1. O at a subsurface interstitial site of Al-terminated θ-CuAl2(001), O coverage 5.5 atoms/nm² (4 per cell), most weakly bound atom at its most stable site 2.15–5 Å below the surface, the rest staying adsorbed: BEEF-vdW on rescaled rev-vdW-DF2 geometries (remark: the same calculation in rev-vdW-DF2 missed its lab check on pure metals) energy relative to O on the surface 1.15 eV
2. interstitial O in the subsurface region of the Ru/Si-terminated CsCl-type RuSi(110) surface, O coverage 9.6 atoms/nm² (7 per cell), most weakly bound atom at its most stable site 2.15–4.3 Å below the surface, the rest staying adsorbed: r2SCAN+rVV10 on rescaled rev-vdW-DF2 geometries (remark: the same calculation in rev-vdW-DF2 missed its lab check on pure metals; the layer reconstructs the surface, and other reconstructions may be lower; a whole plane shifted sideways, so it may depend on the slab's size; reference state: metastable, as a structure with another adatom moved lies lower) energy relative to O on the surface 3.33 eV
3. subsurface interstitial O under the Si/Ti-terminated C54-TiSi2(131) surface, axes a < b < c, the most weakly bound atom of an adsorbed layer of 5.4 O atoms/nm² (4 per cell), with the others left on the surface, most stable site up to 2.15 Å deep: rev-vdW-DF2 (remark: this method missed its lab check on pure metals; metastable, as a structure with another adatom moved lies lower) energy relative to O on the surface 1.64 eV
4. interstitial oxygen impurity just beneath the (10-11) face of ruthenium, 3 O adatoms per cell (4.5 nm⁻²), the most weakly bound one moved to its preferred subsurface site no deeper than 2.15 Å while the rest remain adsorbed: r2SCAN+rVV10 on rescaled rev-vdW-DF2 geometries (remark: the same calculation in rev-vdW-DF2 missed its lab check on pure metals) energy relative to O on the surface 2.69 eV